UMnB4 (Cmmm) was studied in PBE, where its formation energy equals -0.59 eV atom⁻¹.
Within r2SCAN, TaFeCo2 (P4/mmm) is found to have a formation energy of -0.16 eV atom⁻¹.
CdAsO2Br (P1) was studied in HSE06+D3, where its formation energy equals -1.12 eV atom⁻¹.
Within r2SCAN, VNi3Sb4 (P63/mmc) is found to have a formation energy of -0.21 eV atom⁻¹.
CsCuS (Cmcm) was studied in r2SCAN+rVV10, where its formation energy equals -0.89 eV atom⁻¹.
Within r2SCAN, Pb3Mo2F12 (P-6) is found to have a formation energy of -2.54 eV atom⁻¹.
Rb8Pd3Sb8 (C2/m) (NM calculation) was studied in r2SCAN+rVV10, where its formation energy equals -0.53 eV atom⁻¹.
Within r2SCAN, Zr2Al3C4 (P6_3/mmc) is found to have a formation energy of -0.61 eV atom⁻¹.
Within r2SCAN, lithium orthoantimonate (P-1) is found to have a formation energy of -1.98 eV atom⁻¹.
Ba2Lu2S5 (Cmcm) was studied in r2SCAN+rVV10, where its formation energy equals -2.37 eV atom⁻¹.
Within r2SCAN+U, Zn2Co3FeO8 (R-3m) is found to have a formation energy of -1.49 eV atom⁻¹.
Within r2SCAN, Tl2CdSnS4 (P4/nbm) is found to have a formation energy of -0.56 eV atom⁻¹.
Within r2SCAN, Be2AlB2 (P63/mmc) is found to have a formation energy of 0.02 eV atom⁻¹.
LiFe2WO6 (Fdd2) was studied in r2SCAN+U, where its formation energy equals -1.88 eV atom⁻¹.
Within r2SCAN, PuPdAs (P6_3/mmc) is found to have a formation energy of -1.11 eV atom⁻¹.
CsCl-type TaRu was studied in r2SCAN, where its formation energy equals -0.33 eV atom⁻¹.